Ta3Te4 (space group P63/m) / r2SCAN+rVV10 / mass density 9.73 g/cm³ / decomposition energy (negative if stable) 54 meV atom⁻¹ / cohesive energy 5.35 eV/atom / DOS(E_F) 0.41 per eV per atom
AlCe3 (space group No. 221) / r2SCAN / mass density 6.97 g/cm³ / decomposition energy (negative if stable) -16 meV atom⁻¹ / cohesive energy 4.11 eV/atom / DOS(E_F) 1.62 per eV per atom; vs lab value: AlCe3 (hexagonal, P63/mmc): density 6.342 g/cm³ (X-ray density)
AlCu2S3 (space group No. 9) / r2SCAN+rVV10 / mass density 3.87 g/cm³ / decomposition energy (negative if stable) 4 meV atom⁻¹ / cohesive energy 4.28 eV/atom / DOS(E_F) 0.55 per eV per atom
Pd4YLa (space group No. 63) / r2SCAN / mass density 8.91 g/cm³ / decomposition energy (negative if stable) 33 meV atom⁻¹ / cohesive energy 4.93 eV/atom / DOS(E_F) 0.28 per eV per atom
CrAg2O4 (space group No. 62) / r2SCAN / mass density 5.74 g/cm³ / decomposition energy (negative if stable) -54 meV atom⁻¹ / cohesive energy 4.11 eV/atom; vs lab value: density 5.6 g/cm³
Fe4Mn2BaO11 (space group No. 194) / r2SCAN+U / mass density 5.60 g/cm³ / decomposition energy (negative if stable) 51 meV atom⁻¹
elpasolite CuNaRb2F6 / r2SCAN+U / mass density 4.23 g/cm³ / decomposition energy (negative if stable) -56 meV atom⁻¹
Sc2BaSe4 (space group No. 227) / r2SCAN / mass density 4.22 g/cm³ / decomposition energy (negative if stable) 193 meV atom⁻¹ / cohesive energy 4.82 eV/atom